- ordered Hf0.2Ti0.8N (I4/mmm, #139): SevenNet-0 (machine-learned potential) energy of formation -1.79 eV/atom
- Ti2SnN (P63/mmc): N12 volume 14.1 Å³/atom
- Ti2Zr2C3 (C2/m, #12), +1.5% shear strain between [001] and [010]: DFT-LDA density of states within about 0.2 eV of the Fermi level 0.457 states/eV per atom
- Au4Ti (I4/m, #87), +1.5% uniaxial strain along [100]: HSE06 hybrid DFT density of states within about 0.2 eV of the Fermi level 0.308 states/eV per atom, energy relative to the unstrained cell 0.874 meV/atom, uniaxial stress, positive in tension 1.181 GPa
- SnNiIr2 (P4/mmm, #123): DFT-LDA elastic constant C13 226.7 GPa, elastic constant C33 343.5 GPa, elastic constant C44 137.9 GPa, Poisson's ratio (Hill average) 0.316, longitudinal speed of sound in a polycrystal 5.048 km/s, transverse speed of sound in a polycrystal 2.616 km/s
- CaSr2O2I2 (C2/m, #12): RS-DDH calculated band gap 5.14 eV
- 1T-PtS2 (P-3m1): HSE06+D3 calculated band gap 1.33 eV; vs measured: band gap 0.95 eV
- FeSbO4 (I41md, #109): PET-OMat-S (machine-learned potential) volume 11.5 Å³/atom
- Ca2Pt2Al (Immm): PET-OMat-S (machine-learned potential) bulk modulus 78 GPa
- C5H13Cl3N2Cd (P21, #4): LAK hole mass (harmonic mean over directions) 3.221 m_e
- ordered K2Au2Sn0.5Si0.5 (C2, #5): PET-MAD-S 1.6 (machine-learned potential) volume 27.9 Å³/atom
- Al2Au6Ni3Ir (P3m1, #156): PET-OMat-S (machine-learned potential) energy of formation -0.05 eV/atom
- C2H3AgClN (P21/m, #11): rev-vdW-DF2 calculated smallest direct gap 3.195 eV
- GaRuMn2 (P4/mmm, #123): r2SCAN meta-GGA lattice constant a 3.694 Å, lattice constant c 4.030 Å, density 8.478 g/cm³, mean distance to the nearest neighbour 2.612 Å, shortest distance from Ga to its first shell of neighbours 2.612 Å, longest distance from Ga to its first shell of neighbours 2.733 Å
- Ca2Au2GaSn3 (Cm), at 0.5 GPa: HSE06 hybrid DFT calculated band gap 0.00 eV
- Ru3CoW (Cm, #8), -0.5% uniaxial strain along [001]: r2SCAN meta-GGA longest distance from W to its first shell of neighbours 2.722 Å, mean transverse strain 0.180 %
- HfTa3CN2 (Imm2): PET-OMAD-S (machine-learned potential) shear modulus (Hill average) 146.8 GPa, Young's modulus (Hill average) 373.2 GPa, Poisson's ratio (Hill average) 0.271, longitudinal speed of sound in a polycrystal 5.591 km/s, transverse speed of sound in a polycrystal 3.134 km/s, elastic Debye temperature 452.5 K
- Heusler AlRu2Ti: GW (G0W0@PBEsol) calculated band gap 0.00 eV
- Ti4Si2CN (P-3m1, #164): HSE06 hybrid DFT volume 12.4 Å³/atom
- IrMg2Ca (Cmcm, #63), -0.5% biaxial strain in the (001) plane: SCAN+rVV10 density of states within about 0.2 eV of the Fermi level 0.391 states/eV per atom
- Al3Ni3Co2 (Amm2, #38), at 5 GPa: GGA-PBEsol calculated band gap 0.00 eV
- BiInCu2Ni2 (P-6m2, #187): GGA-PBEsol volume 14.9 Å³/atom
- CsO2Cl (Cmcm, #63), +3% biaxial strain in the (100) plane, other dimensions held: r2SCAN meta-GGA mean electron mass 0.84 m_e
- AlCsAsH (P3m1, #156), +2.4% biaxial strain in the (0001) plane: SCAN mean electron mass 0.18 m_e
- CuLa2P2O (C2/m, #12): MACE-MPA-0 (machine-learned potential) shear modulus (Hill average) 45.28 GPa, Young's modulus (Hill average) 116.2 GPa, Poisson's ratio (Hill average) 0.283, longitudinal speed of sound in a polycrystal 5.079 km/s, transverse speed of sound in a polycrystal 2.796 km/s, elastic Debye temperature 341.6 K
- MoSbO5 (C2/c, #15), at 4 GPa: GGA-PBEsol volume 11.9 Å³/atom
- Al5CoRu5Mo (I-4m2, #119): PET-OMat-S (machine-learned potential) shear modulus (Hill average) 106.5 GPa, Young's modulus (Hill average) 273.4 GPa, elastic constant C11 352.7 GPa, elastic constant C12 140.0 GPa, elastic constant C13 136.7 GPa, elastic constant C33 356.8 GPa
- CuCoNiW (F-43m, #216): DFT-LDA (remark: doubtful: it includes the strain energy of another functional's geometry) energy of formation 0.10 eV/atom
- HfPdAg (I4mm), +1% uniaxial strain along [110]: GGA-PBEsol density of states within about 0.2 eV of the Fermi level 0.373 states/eV per atom, mean Fermi velocity 5.278 10⁵ m/s, energy relative to the unstrained cell 1.250 meV/atom, uniaxial stress, positive in tension 2.406 GPa
- SnNiCu (P-62m, #189): MACE-MPA-0 (machine-learned potential) energy of formation 0.03 eV/atom
- Ta5CoRu5Pt (Imm2): HISS calculated band gap 0.00 eV
- ordered SnS1.5Se0.5 (C2/m, #12): r2SCAN+D3(BJ) energy relative to the Cm order -2.863 meV/atom